Calculated properties

Within G0W0@r²SCAN, Lu3SeSF5 in R3m is found to have a theoretical excess of the least direct gap over the band gap by G0W0, before the exciton of 0.00 eV.

Y4AsP2 in R-3m was studied in DFT (r2SCAN), where its volume equals 25.7 Å³/atom.

CdPdMg in P-3m1 was studied in DFT (r2SCAN), where its volume equals 17.4 Å³/atom.

Within r²SCAN+rVV10, MnBO3 in R-3 is found to have an energy of formation of -2.36 eV/atom.

Within DFT (r2SCAN), PbVWO6 in P4mm is found to have a net moment of 0.00 μB/atom.

Within r²SCAN+D4, Bi3(C2O4)2Cl5 in P1 is found to have a theoretical band gap of 2.95 eV.

Within PBE0, Li2MgC2O6 in C2 is found to have a volume of 10.8 Å³/atom.

U5C2S2 in R-3m was studied in DFT (r2SCAN) (remark: the magnetic order is undecided), where its largest atomic moment equals 2.14 μB, its magnetisation equals 0.00 T, its size of the spin polarisation at Fermi level equals 0.0 % and its lead of parallel spins over the best other order equals -4 meV per magnetic atom.

Within r²SCAN+U, Co2Ni2ZnO5 in Immm is found to have a largest atomic moment of 2.59 μB, a magnetisation of 0.00 T and a lead of parallel spins over the best other order of -76 meV per magnetic atom.

TcFe2ZnO6 in R32 was studied in DFT (r2SCAN), where its net moment equals 0.00 μB/atom.

Fe2Ba4S4I5 in I4/m was studied in DFT-PBE, where its net moment equals 0.07 μB/atom.

Within DFT (r2SCAN), Al3NiTi2 in Cmcm (remark: the magnetic order is undecided) is found to have a net moment of 0.00 μB/atom.

Within hybrid DFT (HSE06), Mg2FeH6 in Fm-3m is found to have a theoretical least direct gap of 4.25 eV.

Within r²SCAN linear response, Mn5Fe2S8 in P-42m (transition: Curie) is found to have a Curie-Weiss temperature by linear response of -1286 K.

Within hybrid DFT (HSE06), Ag2Se in Pnma is found to have a theoretical band gap of 0.18 eV. Experimentally, Ag2Se (orthorhombic, P212121) has a band gap of 0.15 eV.

BaEu2ZnO5 in Immm was studied in DFT-PBEsol, where its energy to lift an f electron into the empty bands, in the Hubbard-I limit equals 7.4 eV.

Within DFT-PBEsol, Pb3Zr5B in P6_3/mcm is found to have a net moment of 0.00 μB/atom.

Os5CeB3 in Pm was studied in DFT (r2SCAN), where its net moment equals 0.00 μB/atom.

Within optB86b-vdW, Au4P2S6 in P1 is found to have a density of 6.64 g/cm³.

Within r²SCAN with independent particles and HSE06's gap, B4 MgS (gap: HSE06, wavelength: 589, thickness: 500) is found to have an electronic permittivity by independent particles of 3.87. Measurements on MgS (rock-salt, Fm-3m) find an electronic permittivity of 5.11.

InHgPbF7 in Cm was studied in hybrid DFT (HSE06), where its net moment equals 0.00 μB/atom.

Within r²SCAN+rVV10, TaRb3Te4 in I-43m is found to have a net moment of 0.00 μB/atom.

CoFeLu in Imma (transition: Curie) was studied in PBE force theorem, where its Curie-Weiss temperature by the force theorem equals 1095 K, its magnon bandwidth by the force theorem equals 589 meV and its spin-wave stiffness by the force theorem equals 620 meV Å².

Zr4CoNi in I422 was studied in DFT (r2SCAN), where its net moment equals 0.00 μB/atom.